DFT results

Within r2SCAN+rVV10, S2 Se2 Ta1 W1 (No. 156) (under biaxial strain of +1.2% in the (0001) plane) is found to have a near-Fermi-level density of states (DOS, window half-width ≈ 0.2 eV) of 0.407 states/eV per atom.
Within PET-OMat-S (machine-learned potential), Al1 In2 Sb3 (No. 164) is found to have a mean atomic volume of 27 Å³/atom.
Within DFT-PBE, Al4 Pd1 Zn1 (No. 97) (under biaxial strain of +1.2% in the (100) plane) is found to have a mean atomic volume of 16 Å³/atom.
Within DFT-r2SCAN, Al2 O8 Sb1 Ta1 (No. 3) is found to have a calculated bandgap of 4.0 eV.
Within PBE+D3(BJ), As1 Br1 Hg2 (No. 160) (lattice parameters set to Hg2AsI values) (remark: doubtful: differences from other cells or methods may come from unequal k-meshes, smearings or other settings; without LO-TO splitting) is found to have a maximum zone-center phonon frequency (no LO-TO splitting) of 181 1/cm.
Within DFT-PBE, Mo1 Si6 W2 (No. 21) is found to have a mean atomic volume of 14 Å³/atom.
Within SevenNet-0 (machine-learned potential), Al3 Ga3 In2 N8 (No. 8) is found to have a modulus of rigidity (Hill average) of 82.77 GPa and a Young's modulus (Voigt–Reuss–Hill average) of 214.4 GPa.
Within WC, Bi2 O6 Pb1 Ti1 (No. 155) (under 6 GPa) is found to have a m_h* (harmonic average over directions) of 0.678 m0.